Simulation summary

At the HSE03 level, rhombohedral AsGa2In2Sb3 (R3m, rhombohedral) shows a near-Fermi-level density of states (DOS, window half-width ≈ 0.2 eV) of 0.042 states/eV per atom.
According to r2SCAN, hexagonal BrHIK (P63mc, hexagonal) has a heat of formation of -1.07 eV per atom.
According to r2SCAN, tetragonal cupric oxide (P42/mmc, tetragonal) (under uniaxial strain of -1.2% in the [001] direction) has an intrinsic resistivity at 300 K of 37.0 uOhm cm.
At the PBEsol on HSE06 bands + spin-orbit coupling level, monoclinic HRbSn (P21/m, monoclinic) shows an isotropically averaged electron mobility μe at room temperature of 263.5 cm² V⁻¹ s⁻¹ and a directionally averaged hole mobility at room temperature of 15.91 cm² V⁻¹ s⁻¹.
At the r2SCAN level, hexagonal CoGeMn (P63/mmc, hexagonal) (under uniaxial strain of +3% in the [11-20] direction) shows a lowest optical phonon frequency at Γ (imaginary shown as negative) of -73.98 cm⁻¹.
According to HSE06, NbIr2Ga (I4/mmm) has a computed energy gap of 0.00 eV.
At the r2SCAN level, β-manganese monoboride ((100) biaxial strain, ε∥ = +2%, ε⊥ = 0) shows a near-Fermi-level density of states (DOS, window half-width ≈ 0.2 eV) of 0.230 states/eV per atom, a spin polarization ratio near the Fermi energy of -24.38 %, a maximum atom-resolved spin moment of 2.278 μB, a total energy per atom referenced to zero strain of 13.64 meV atom⁻¹ and an average in-plane stress (tensile positive) of 12.46 GPa.
According to PBEsol, trigonal S3Se3Ti2V (P3m1, trigonal) (remark: doubtful: it includes the strain energy of another functional's geometry) has a heat of formation of -1.14 eV per atom.
According to PBEsol, PtPdCd (C2/m) has an average volume per atom of 15.9 Å³ per atom.
At the PBEsol level, orthorhombic MoO8V2 (Cmm2, orthorhombic) (under biaxial strain of -1% in the (001) plane) shows a total energy per atom referenced to zero strain of 2.544 meV atom⁻¹ and an average in-plane stress (tensile positive) of -3.066 GPa.
At the HSEsol level, monoclinic Ca2LiNaPSb (Pm, monoclinic) shows an electron effective mass m* of 0.37 m0.
At the PBEsol level, monoclinic Ti5W (C2/m, monoclinic) shows an average volume per atom of 16.3 Å³ per atom.